a-InGaZnO4 cooled at a rate of 270 × 10¹² K/s, O atom (bonded to 2 In and 1 Ga at 1.82 to 2.09 Å), quenched sample no. 8, free of defects; LAK on r2SCAN geometries (remark: such values missed their lab check; a learned potential made the glass); quadrupole coupling C_Q of ¹⁷O: 5.35 MHz